Simulation summary

## Sr2Ca2Bi2S (I4/mmm), (100) surface, 12.9 Å film
PET-MAD-S 1.6 (machine-learned potential) results
surface energy σ: 0.67 J/m2

## potassium manganese mercury chloride K2MnHgCl6 (P-1), (110) facet, 3.6 Å film
r²SCAN+rVV10 results
remark: not the ground state; doubtful: it includes the strain energy of another functional's geometry
surface energy σ: 0.24 J/m2

## Hf-Mn-Fe compound Hf2Mn3Fe (P63/mmc), (10-10) facet, 8.3 Å film
DFT-r2SCAN results
remark: doubtful
surface energy σ: 1.86 J/m2

## Mg-Pd-Ga compound Mg2Pd2Ga3 (C2/m), (001) facet, 18.6 Å film
WC results
remark: doubtful: it includes the strain energy of another functional's geometry
surface energy σ: 1.39 J/m2

## Ti-Ru-Pt-Al compound TiRuPtAl (P4mm), (110) facet, 6.6 Å film
DFT-r2SCAN results
surface energy σ: 1.74 J/m2

## Ta-Nb-Mo compound TaNbMo2 (P4/mmm), (110) facet, 6.8 Å film
DFT (LDA) results
remark: doubtful: it includes the strain energy of another functional's geometry
surface energy σ: 3.17 J/m2

## SrZnO2 (strontium zinc oxide) (Pnma), (100) facet, 14.5 Å film
DFT-PBEsol results
remark: doubtful: the cells may differ in a second way, such as a distortion that only some of them made, so their differences needn't come from the stated change
surface energy σ: 1.16 J/m2

## Y-Ni-Zn compound Y2NiZn (Fm-3m), (110) facet, 12.1 Å film
DFT-PBEsol results
surface energy σ: 1.15 J/m2